{"formula": "a free-standing (111) film of 6 cation layers cut from monoclinic (P21/c) Hf0.5Zr0.5O2", "case": "Hf and Zr in alternate planes, bare, doped with 1 Sr for Hf and 1 O vacancy per 49 Å² cell, dopants in the second cation layer", "xc": "one-shot HSE06 on r2SCAN+rVV10 orbitals and geometries", "remark": "the same calculation in r2SCAN+rVV10 missed its lab check", "energy of segregation from the centre of the film (negative if favourable) [eV per Sr]": -1.445}